Calculated properties

zinc-blende InP [F-43m], O on P's site next to S on P's site, charge +1, spin 1/2, about Cs symmetry, nucleus: In with 4 P at 2.55 to 2.58 Å, 7.05 Å from the atom with the most spin, mean of 2 alike
functional: HSE06
remark: this charge is never the stable one; the isotropic part lacks core polarization
isotropic hyperfine coupling constant a_iso for ¹¹⁵In: 68.2 MHz
axial hyperfine parameter b for indium-115 (with A∥ = a + 2b): 2.65 MHz

amorphous InGaO_x (In/Ga = 2/1), O atom (bonded to 1 In and 2 Ga at 1.88 to 2.22 Å), quenched, defect-free, sample ID 7
functional: r2SCAN with semicore states
remark: such values missed their lab check; a learned potential made the glass
NQCC C_Q for ¹⁷O: 2.87 MHz

gas-phase dissociation ScCl3(NCMe)⁻ (rearranged) → ScCl3⁻ + MeCN, NCMe: acetonitrile
functional: ωB97M-V//ωB97X-D3(BJ)
remark: not checked against measurements
D(0 K): 0.89 eV

hydrogen-terminated silicon (110) with one Si-H bond per top-layer atom, etch step F2(g) → F (on a further Si and its neighbour Si) + F (on the site's own Si), with the surface's Si-Si parted (the first reaction of F2 near the Si-Si chain bond of (*Si)(*SiH)SiF2; once the site has reacted with 1 HF), 1.25 nm² slab model
functional: rev-vdW-DF2//r2SCAN+rVV10
remark: not checked against measurements
binding energy of the reactant to the surface (negative if bound): -0.10 eV
reaction energy from separated reactants to product: -5.96 eV

m-hafnia, In–Ta complex (InHf–TaHf), charge +1, spin 1/2, about C1 symmetry, nucleus: O with 1 Ta at 2.03 Å, 1 Hf at 2.04 Å and 1 In at 2.11 Å, 2.81 Å from the atom with the most spin
functional: HSE06
principal component of A(¹⁷O) with the smallest absolute value: -0.01 MHz
intermediate-magnitude principal value of the ¹⁷O hyperfine tensor: 0.20 MHz
largest-magnitude principal value of the ¹⁷O hyperfine tensor: -9.03 MHz
core contribution to the ¹⁷O Fermi contact term: 2.23 MHz

Ti-doped antipolar orthorhombic Pbca HfO2 with 12.5% of the cation sites occupied by Ti, film constrained in plane to the (111) net of the polar phase, biaxially strained by 0%, own lowest-energy orientation, alloy modeled by one Hf28Ti4O64 SQS
functional: r2SCAN+rVV10
remark: not checked against measurements
energy relative to the polar o-phase (Pca2_1) film: -14.2 meV per formula unit

amorphous Ga-Zn oxide (Ga:Zn = 1:2), O atom (of a hydroxyl; neighbours Zn at 2.05 Å (which has 4 O), Ga at 2.19 Å (5 O), Zn at 2.19 Å (5 O); H at 0.968 Å; 0.97 Å from the defect) at interstitial H (charge -1; as a hydroxyl; nearest metals Zn at 2.5 Å, Zn at 2.6 Å, Ga at 2.7 Å, Zn at 2.7 Å and Ga at 2.7 Å)
functional: r²SCAN
remark: not checked against measurements; a learned potential made the glass; metals trap two of the electrons, and in HSE06 such forms are almost never as stable as charge +1; includes a lasting rearrangement of the glass; without the cell's charged background, about 0.2 eV higher per unit of positive charge; with the core hole its sign may differ
initial-state chemical shift of the O 1s binding energy from its mean in the defect-free film: 0.67 eV
initial-state O 1s core-level binding energy shift relative to the same atom in the defect-free structure: 0.80 eV

polar Pca2₁ phase of HfO2 with 6.25 cat.% Y and H on 3.12% of anion sites, zero external stress, random alloy modelled by one Hf30Y2O62H2 SQS
functional: PBEsol
remark: not checked against measurements
K_VRH: 213 GPa
modulus of rigidity (Hill average): 107 GPa

3C-SiC [F-43m], I on C's site, charge +1
functional: PBEsol
remark: from a small supercell, whose images affect the defect strongly
onsite force constant Φ_ii of the iodine atom along any direction: 17.6 eV/Å²

Re at the coincidence interface of Cu(111) with Si-terminated 3C-SiC(111), one solute atom per 0.72 nm², matched at 13:9 surface cells, rotated by 13.9°, SiC strained by -1.4% and -1.4%
functional: PBEsol
remark: the same calculation in r2SCAN missed its lab check; an idealized interface, with no sites tried inside the SiC; the conductor would break within itself first; includes a transfer of charge that parted faces wouldn't have
ΔW_sep per solute atom (Rice-Wang), solute on the SiC fracture surface, negative for embrittlement: 1.08 eV

elementary step Nb(CH3)3Cl2* → Nb(CH3)3Cl* + Cl* on the Cl-precovered (7.8 per nm²) Si-terminated NbSi2(10-12) surface, lateral cell area: 1.53 nm²
functional: rev-vdW-DF2
remark: this method missed its lab check on clean surfaces' barriers; the layer has a lower arrangement that the search missed; the surface itself rearranges; the layer rearranges into a higher form than its reference, and a lower one may exist; it binds differently on the clean surface
transition-state destabilisation relative to the clean surface, both energies referenced to the gas (positive = less stable): 4.33 eV

β-Si3N4(0001) surface terminated with 6.0 F and 6.0 NH per nm², ligand transfer F* + SOCl2 → Cl* + SOFCl, which hands Cl to a top Si atom (originally bonded to 3 N and 1 F), A = 1.50 nm² per surface cell
functional: r2SCAN+rVV10
new Cl–Si bond length in the product: 2.07 angstrom

reconstructed OH-terminated amorphous InGaZnO4 surface after OH-to-Br exchange at 6.9 nm⁻², recoil ejection of InBr from the surface, 8.896 eV kick of the InBr group as a whole away from the surface along its normal, attached through 3 In-O and 2 In-Br bonds, In 1.83 Å below the topmost atom, 1.16 nm² cell at 0 K, one trajectory, fragment = kicked atoms with any co-departing ligands, minus dropped ones
functional: r2SCAN molecular dynamics
remark: a learned potential made the glass
rise of the departing fragment at a time of 197.04 fs: 3.52 angstrom
rise of the departing fragment at a time of 248.04 fs: 4.03 angstrom
rise of the departing fragment at a time of 305.03 fs: 4.52 angstrom
rise of the departing fragment at a time of 374.03 fs: 5.02 angstrom
rise of the departing fragment at a time of 437.03 fs: 5.52 angstrom

HfF4(100) facet, reaction Hf(OH)4* → Hf vacancy + Hf(OH)4(g) at a top Hf atom (originally bonded to 6 F), A = 1.52 nm² per surface cell
functional: RPBE//r2SCAN+rVV10
remark: not checked against measurements
energy to desorb the etch product: 1.58 eV

Ge(111), with one H on each top Ge atom, etch step Cl2(g) → Cl (on a further Ge) + Cl (on a further Ge), with the surface's Ge-Ge and Ge-Ge parted, and Ge-H formed (the first reaction of Cl2 near the Ge-Ge back bond of (*Ge)GeCl3; once the site has reacted with 2 HCl), 1.25 nm² cell
functional: RPBE//r2SCAN+rVV10
remark: r2SCAN+rVV10 missed its lab check on barriers; another bond may react more easily
reaction barrier measured from the adsorbed initial state: 0.55 eV
barrier height relative to the separated reactants: 0.82 eV
reverse activation energy: 1.11 eV
overall forward barrier (maximum energy rise between any two states in reaction order): 0.82 eV

amorphous InGaO_x (In/Ga = 1/5), Ga atom (bonded to 4 O; 3.06 Å from the defect) at interstitial H (charge +1; as a hydroxyl; nearest metals Ga at 2.4 Å, Ga at 2.5 Å, Ga at 2.9 Å, In at 3.0 Å and Ga at 3.1 Å)
functional: r²SCAN
remark: such values missed their lab check; a learned potential made the glass; includes a lasting rearrangement of the glass
⁷¹Ga quadrupole coupling constant (C_Q): -20.0 MHz
EFG tensor asymmetry: 0.45

reaction Rh(hfac)(CO)2* + O* → Rh(CF3C(O)CC(CF3)O)(CO)2* + OH* on Rh(100), hfac: hexafluoroacetylacetonate
functional: RPBE//rev-vdW-DF2
remark: the barrier may be too low, as DFT didn't follow the whole path
activation energy relative to the separately adsorbed reactants: 1.24 eV

Ta-terminated (0001) face of θ-TaN, ordered monolayer of the phosphonic acid C8H19O3P (R-PO(OH)2 → RPO3H* + ½ H2, R = octyl), packing density 3.84 molecules/nm², 2 per supercell
functional: rev-vdW-DF2
remark: not checked against measurements
bare-substrate work function: 5.29 eV

HfZrO4 [Pc], Al on Hf's site next to Ga on Hf's site, polar orthorhombic phase, Hf and Zr in alternate (001) planes, charge -1, spin 1/2, about C1 symmetry, nucleus: O with 1 Ga at 1.90 Å, 1 Zr at 2.16 Å and 1 Hf at 2.22 Å, 2.91 Å from the atom with the most spin
functional: r2SCAN on HSE06 geometries
remark: this charge is never the stable one
eQV_zz/h at the ¹⁷O nucleus: -3.86 MHz
∫(ρ↑ − ρ↓) dV over the atom's Voronoi cell: 0.029 electrons

diamond(100)-(2×1), with one H on each dimer atom, etch step (*C)2(*CH)CH + HF(g) + HF(g) → (*C)2(*CH)CF + HF(g) + H2(g) (HF replacing H, with a second HF as the proton's relay), 1.01 nm² cell
functional: r2SCAN+rVV10
zero-point energy correction to the co-adsorption energy of the two reactant molecules: 0.11 eV
ZPE contribution to the overall reaction energy (reactants and products both separated): -0.22 eV

ZrBr2_ads + H_ads → ZrBr_ads + HBr_ads on the Al-terminated D023-ZrAl3(110) surface
functional: r2SCAN+rVV10//rev-vdW-DF2
remark: this method puts whole depositions too far uphill
reaction energy for separately adsorbed reactants and products: 2.16 eV

GaSb (F-43m) with a substitutional magnesium concentration of 1.1×10²¹ cm⁻³ (6.25% of the gallium sublattice), periodically arranged neutral impurities, cell dimensions from r2SCAN+rVV10 for the undoped crystal, no spin-orbit interaction
functional: r²SCAN
remark: not checked against measurements
Fermi level position below the valence band maximum of the undoped host at the same hole concentration with a jellium background: 0.385 eV

gaseous Ta(SiH3)Cl4, name: tetrachloro(silyl)tantalum
functional: binary-encounter-Bethe (BEB) theory on G0W0 levels//ωB97X-D3(BJ)
remark: not checked against measurements
σ_max (total electron-impact ionization): 22.8 Å²
electron kinetic energy at the ionisation cross-section peak (E_peak): 66 eV

amorphous InGaO_x (In/Ga = 1/1), Ga atom (neighbours O at 1.84, 1.89, 1.92 and 2.01 Å; H at 1.71 Å; nearest metal Ga at 2.90 Å; 1.71 Å from the defect) at interstitial H (charge -1; as H on metal; nearest metals Ga at 1.7 Å, Ga at 2.0 Å, In at 3.1 Å, In at 3.1 Å and In at 3.3 Å)
functional: r²SCAN
remark: not checked against measurements; a learned potential made the glass; usually not the lowest form at this charge; without the cell's charged background, about 0.2 eV higher per unit of positive charge; with the core hole its sign may differ
initial-state chemical shift of the Ga 1s binding energy from its mean in the defect-free film: -0.20 eV
initial-state Ga 1s core-level binding energy shift relative to the same atom in the defect-free structure: -0.38 eV

the gas-phase oxidative addition Rh(hfac)(CO) + CH3OH → RhH(CH3O)(hfac)(CO), hfac: hexafluoroacetylacetonate
functional: ωB97M-V//ωB97X-D3(BJ)
remark: this method missed its lab check on activation energies
enthalpy of activation at 298 K (singlet pathway, from separated reactants): 14.5 kJ mol⁻¹

a-In–Ga–Zn–O with cation ratio In:Ga:Zn = 2:3:1, Ga atom (bonded to 5 O; to 4 O without the defect; 3.88 Å from the defect) at an O vacancy with one H 3.9 Å away (charge -1; as H on metal; the missing O was bonded to 1 In, 2 Ga and 1 Zn; the metals nearest to the vacant site are Zn at 1.5 Å, Ga at 1.8 Å, Ga at 2.1 Å, Zn at 2.6 Å and In at 3.6 Å)
functional: LAK on r2SCAN geometries
remark: such values missed their lab check; a learned potential made the glass; metals trap two of the electrons, and in HSE06 such forms are almost never as stable as charge +1
⁷¹Ga quadrupole coupling constant (C_Q): -12.1 MHz

SiO2 on Si(110), Si dangling bond (backed by three Si, a centre of the Pb family) near the interface, 0.9 Å into the Si from interface 1, total charge 0, reaction: Si• + H2S → Si-SH + H
functional: r²SCAN
remark: one path at one site in one model; the bonds that change differ from those named; the released atom ends up bonded, not free; the products have a lower arrangement; only H's modes are counted, with one too many at the saddle; not checked against measurements
ZPE correction to the forward barrier (H): -0.114 eV
zero-point vibrational energy (ZPVE) correction to the forward barrier height, deuterium case: -0.080 eV
ΔE_ZPE,rev (H): -0.098 eV
zero-point energy correction to the reverse barrier for deuterium: -0.070 eV
reaction ZPE change, products minus reactants, with ¹H: -0.015 eV
ΔZPE of reaction for D: -0.011 eV

trigonal Al3 Ni2 [P-3m1, #164], vacancy-mediated Be diffusion, substituting for Al, as a complex with a vacant Al site
functional: RPBE on r2SCAN geometries
remark: not checked against measurements; an upper bound; activation energies built on it missed their lab check
E_m in the (001) plane: 0.92 eV
E_m (3D), upper bound: 1.02 eV
highest transition-state energy among the impurity hops, referenced to the ground-state impurity–vacancy complex: 0.92 eV

perovskite SrHfO3:La,Li (1 La_Sr + 1 Li_Sr per 8 f.u.), most stable configuration found, stress-free, Pm symmetry, pseudocubic setting (a ≤ b ≤ c)
functional: PBEsol on r2SCAN+rVV10 geometries
remark: not checked against measurements
mean Sr Born charge Z* parallel to a: 2.46 e
average Z*_bb(Sr): 2.56 e
average dynamical effective charge of strontium in the c direction: 2.49 e
mean La Born charge Z* parallel to a: 4.33 e
average Z*_bb(La): 3.80 e
average dynamical effective charge of lanthanum in the c direction: 3.94 e

wurtzite AlN [P63mc], S on N's site next to S on N's site, charge -1, spin 1/2, about Cs symmetry
functional: PBEsol on HSE06 geometries
total spin population on the Al atoms: 0.63 electrons
total spin population on the N atoms: 0.36 electrons
total spin population on the S atoms: 0.00 electrons

Co_6 cluster on the clean α-MoO3(010) surface, lowest-lying isomer found, unreacted with the support
functional: r2SCAN+rVV10
remark: this method missed its lab check; an atom lies within the surface; includes the cost of raising sunken adatoms to the surface; the flat form isn't level
E_b = [n E_adatom/slab − E_cluster/slab − (n − 1) E_slab]/n: -0.69 eV

ZB Al0.67Sc0.33N containing 4.17% magnesium and 4.17% hafnium (cation basis), zero external stress, random alloy modelled by one Al28Sc16Hf2Mg2N48 SQS
functional: PBEsol
remark: not checked against measurements
total energy relative to the wurtzite structure: 116.7 meV per formula unit